Simulation summary

4H-SiC (P63mc), S on C's site next to vanadium (V, which isn't a vacancy) on Si's site, 4H polytype, charge +1, spin 1, on the quasi-cubic site of C and the quasi-cubic site of Si, about C3v symmetry, nucleus: Si with 3 C at 1.84 to 1.85 Å and 1 S at 2.18 Å, 3.73 Å from the atom with the most spin, mean of 3 alike
functional: DD-PBE0 on HSE06 geometries
net spin on the atom (in its Voronoi cell): 0.011 electrons

HfO2 (Pca21, orthorhombic), F–Al defect pair (F_O–Al_Hf), charge -1, spin 1/2, on the O site with 3 Hf at a mean 2.10 Å, about C1 symmetry, nucleus: Hf with 6 O at 2.05 to 2.38 Å and 1 F at 2.47 Å, with the most spin
functional: HSE
remark: this charge is never the stable one; the electron may be partly the host's own
net spin on the atom (in its Voronoi cell): 0.269 electrons
net s spin on the atom (in its PAW sphere): 0.002 electrons
net p spin on the atom (in its PAW sphere): 0.003 electrons
net d spin on the atom (in its PAW sphere): 0.228 electrons

m-ZrO2, Y–Cl defect pair (Y_Zr–Cl_O), charge -1, spin 1/2, on the O site with 3 Zr at a mean 2.09 Å, about C1 symmetry, nucleus: Zr with 7 O at 2.06 to 2.29 Å, 5.56 Å from the atom with the most spin
functional: HSE
net spin on the atom (in its Voronoi cell): 0.004 electrons
net s spin on the atom (in its PAW sphere): 0.001 electrons
net d spin on the atom (in its PAW sphere): 0.003 electrons

zinc-blende GaP, Os incorporated on the Ga sublattice (Os_Ga), charge 0, spin 1/2, about C3v symmetry, nucleus: P with 1 Os at 2.27 Å and 3 Ga at 2.37 to 2.40 Å, 2.27 Å from the atom with the most spin, mean of 3 alike
functional: DD-PBE0 on HSE06 geometries
net spin on the atom (in its Voronoi cell): 0.040 electrons

cubic GaAs, interstitial W atom (W_i), charge +3, spin 3/2, about Td symmetry, nucleus: Ga with 4 As at 2.44 to 2.47 Å, 6.23 Å from the atom with the most spin, mean of 12 alike
functional: r²SCAN on HSE06 geometries
net spin on the atom (in its Voronoi cell): 0.002 electrons

diamond cubic Si (Fd-3m, cubic), In–Au defect pair (In_Si–Au_Si), charge 0, spin 1, about C3v symmetry, nucleus: Si with 3 Si at 2.33 to 2.35 Å and 1 In at 2.54 Å, 4.26 Å from the atom with the most spin, mean of 3 alike
functional: DD-PBE0 on HSE06 geometries
remark: the ground state is unsure
net spin on the atom (in its Voronoi cell): 0.043 electrons

HfZrO4 (Pc, monoclinic), H–W defect pair (H_i–W_Hf), polar orthorhombic phase, Hf and Zr in alternate (001) planes, charge -2, spin 1/2, about C1 symmetry, nucleus: Zr with 7 O at 2.05 to 2.22 Å, 3.44 Å from the atom with the most spin
functional: r²SCAN on HSE06 geometries
net spin on the atom (in its Voronoi cell): 0.005 electrons

beta-Si3N4 (P63/m), P on Si's site next to Ti on Si's site, charge -2, spin 1/2, about C1 symmetry, nucleus: Si with 4 N at 1.69 to 1.76 Å, 3.02 Å from the atom with the most spin
functional: HSE
net spin on the atom (in its Voronoi cell): 0.018 electrons
net s spin on the atom (in its PAW sphere): 0.002 electrons
net p spin on the atom (in its PAW sphere): 0.002 electrons
net d spin on the atom (in its PAW sphere): 0.004 electrons

hexagonal La2O3, N–N defect pair (N_O–N_O), charge -1, spin 1/2, on the O site with 6 La at a mean 2.73 Å and the O site with 4 La at a mean 2.39 Å, about Cs symmetry, nucleus: La with 6 O at 2.35 to 2.74 Å and 1 N at 2.74 Å, 2.74 Å from the atom with the most spin, mean of 2 alike
functional: HSE
remark: this charge is never the stable one
net spin on the atom (in its Voronoi cell): 0.012 electrons
net s spin on the atom (in its PAW sphere): 0.001 electrons
net p spin on the atom (in its PAW sphere): 0.005 electrons
net d spin on the atom (in its PAW sphere): 0.001 electrons
net f spin on the atom (in its PAW sphere): 0.003 electrons

Ge-I, Bi–vacancy pair (E center) (Va_Ge–Bi_Ge), at the measured lattice, charge -2, spin 1/2, about Cs symmetry, nucleus: Ge with 4 Ge at 2.46 to 2.52 Å, 2.52 Å from the atom with the most spin, mean of 2 alike
functional: PBEsol on HSE06 geometries
remark: probably depends on the cell's size; sensitive to the k-mesh
net spin on the atom (in its Voronoi cell): 0.043 electrons

monoclinic Ga2O3, N–Fe defect pair (N_O–Fe_Ga), charge +1, spin 5/2, on the Ga site with 6 O at a mean 2.00 Å and the O site with 3 Ga at a mean 1.87 Å, about Cs symmetry, nucleus: Fe with 5 O at 1.94 to 2.13 Å and 1 N at 2.09 Å, part of the defect and with the most spin
functional: PBEsol on HSE06 geometries
net spin on the atom (in its Voronoi cell): 4.011 electrons

zinc-blende InP, H–O defect pair (H_i–O_P), charge +1, spin 1/2, about C3v symmetry, nucleus: In with 1 H at 2.42 Å and 3 P at 2.54 Å, 2.42 Å from the atom with the most spin
functional: HSE
remark: this charge is never the stable one
net spin on the atom (in its Voronoi cell): 0.237 electrons
net s spin on the atom (in its PAW sphere): 0.056 electrons
net p spin on the atom (in its PAW sphere): 0.224 electrons
net d spin on the atom (in its PAW sphere): 0.009 electrons

cubic Y2O3 (Ia-3, cubic), Si–N defect pair (Si_Y–N_O), charge -1, spin 1/2, on the Y site with 6 O at a mean 2.28 Å, about C1 symmetry, nucleus: Y with 6 O at 2.19 to 2.62 Å, with the most spin
functional: PBEsol on HSE06 geometries
remark: this charge is never the stable one
net spin on the atom (in its Voronoi cell): 0.211 electrons